Interstitial Tc in diamond cubic Si [Fd-3m] (charge -1, spin 1, about Td symmetry, nucleus: Tc with 10 Si at 2.44 to 2.72 Å, part of the defect and with the most spin) was studied in r²SCAN on HSE06 geometries (remark: not checked against measurements; sensitive to the k-mesh), where its quadrupole coupling eQVzz/h of ⁹⁹Tc equals 0.00 MHz.